Calculated properties

We ran HSE06 on r2SCAN+rVV10 geometries on a free-standing (100) film of 6 cation layers cut from antipolar orthorhombic (Pbca) ZrO2 (indexed on a 10.1 × 5.3 × 5.1 Å cell, with 1 × (O replaced by 2 Cl) on each face per 27 Å² cell) (remark: not checked against measurements; the bare film is only metastable) and found that its substitution energy per O replaced with 2 Cl, relative to the clean slab, with HCl as reactant and H2O as by-product (negative if exothermic) is -1.351 eV and its change in ionization potential relative to the bare film (from the bulk VBM, averaged over both surfaces) is 1.27 eV.
When a free-standing (011) film of 8 cation layers cut from polar orthorhombic (Pca21) Hf0.5Zr0.5O2 (polar axis c, Hf and Zr in alternate planes, at -1.5% biaxial strain, with 1 × (OH⁻ added on the positive face and H⁺ added on the negative face) per 36 Å² cell) is calculated with PBEsol on r2SCAN+rVV10 geometries (remark: not checked against measurements; the bare film is only metastable), the formation energy per pair of surface charges from the clean film and H2O (negative when energetically favoured) is -2.894 eV.
When an isolated slab with 8 metal-atom layers built from bulk ferroelectric Pca21 HfO2 in the (011) orientation (polarization along c, NH substituted for O on both surfaces, 3 per surface per 37 Å² cell) is calculated with r2SCAN on r2SCAN+rVV10 geometries (remark: not checked against measurements; includes the effect of the field from its faces' net charge; the bare film is only metastable; it may have no barrier to the lower form; only metastable), the reaction energy relative to the bare film per O replaced by NH, with NH3 consumed and H2O released (negative if favorable) is 0.989 eV.